Zr2Al2O7 glass, reaction Zr-O + H2 → Zr-H + H-O of one molecule with one Zr-O bond, representative Zr–O bond of 2.16 Å, attacked Zr 6-coordinated by O, leaving O bonded to 1 Al and 2 Zr at 117° and 125° to the bond, product state
functional: r2SCAN+rVV10
remark: a learned potential made the glass; other bonds change too; the attacked bond doesn't fully break
Bader charge on the attacked Zr atom: 2.62 e
Bader charge of the leaving oxygen: -1.42 e
Bader charge of the molecule-derived attacking H: -0.54 e
q_Bader(transferred H): 0.61 e